Computed values

Q: What does r2SCAN+rVV10 give for orthorhombic CsDySiS4 (P212121, no. 19) (remark: 4f moments left out)?
A: The magnetic moment is 0.00 μ_B/atom.

Task: estimate the r2SCAN+rVV10 result for a tetragonal AgPb3(102) slab (P4/mmm, no. 123).
Answer: work function φ 3.95 eV

Q: What does DFT (r2SCAN) give for rhombohedral TlBaTiNbO6 (R3m, no. 160)?
A: The high-frequency relative permittivity is 5.74, the min ω_opt(Γ) is 92 cm⁻¹, the max. Gamma-point phonon frequency (incl. LO/TO splitting) is 820 cm⁻¹ and the mean infrared-active phonon frequency is 202 cm⁻¹.

Task: estimate the r2SCAN, quasi-harmonic to first order result for cubic Mn4Co4SbAs3 (P-43m, no. 215).
Answer: mean linear thermal expansion coefficient at room temperature from r2SCAN 12.8 10⁻⁶/K, mean α_L (r²SCAN, 300–1000 K) 13.8 10⁻⁶/K, r2SCAN-calculated mean Grüneisen constant at room temperature 1.63 and isochoric temperature derivative of pressure at room temperature from r2SCAN 4.29 MPa/K

Q: What does hybrid DFT (HSE06) give for monoclinic Li3SmAt6 (C2/m, no. 12) (remark: 4f levels left out)?
A: The calculated E_gap is 3.40 eV.

Q: What does DFT (r2SCAN) give for LiNb2S4 (P-3m1)?
A: The magnetic moment is 0.00 μ_B/atom.

Q: What does DFT (r2SCAN) give for MgFe2As2 (P2/c)?
A: The bulk modulus is 75 GPa.

Task: estimate the r2SCAN+rVV10 result for Ca2Ti3O8 (C2/m).
Answer: ρ 3.69 g/cm3, E_hull (compound itself excluded from the hull) 19 meV per atom and cohesive energy of the solid 6.69 eV per atom